When Ba2Ga2SnGeSb6 in Pm is calculated with MS2 (remark: doubtful: it includes the strain energy of another functional's geometry), the alloy formation enthalpy from the P21/m parent compounds BaGaSnSb3 and BaGaGeSb3 is 2.088 meV/atom.